DFT results

Calculations on tetragonal Zr5RuRh4 (No. 123) with DFT (r2SCAN) yield a g(EF) of 0.84 per eV per atom. With DFT (r2SCAN), we obtain for monoclinic Pd8SiTe2 (No. 12) an EFG Vzz (Si) of -2.12 ×10²¹ V/m², an asymmetry parameter of the electric field gradient at Si of 0.83, an EFG Vzz (Te) of 5.04 ×10²¹ V/m² and an asymmetry parameter of the electric field gradient at Te of 0.89. With DFT (r2SCAN), we obtain for monoclinic Mg4Ir2B3 (No. 12) a mean Bader charge on magnesium atoms of 1.60 e, a mean Bader charge on iridium atoms of -2.36 e and a mean Bader charge on boron atoms of -0.56 e. Calculations on La2SnO5 (Pnma) with DFT (r2SCAN) yield a shear modulus μ of 59.1 GPa, a Young's modulus (Y) of 156 GPa, a negative ratio of transverse to axial strain of 0.32, a mass density of 6.39 g/cm^3, an incompressibility K of 140 GPa and an AU of 0.16.